Computed values

formula & symmetry & method & remark & formation energy referenced to the I4/m phases of MnNi4 and MnCo4 [meV/atom] \\
\hline
MnCo2Ni2 & C2/m & MEAM (force field) & doubtful: the cell and its end members may not have kept one structure & -6.339 \\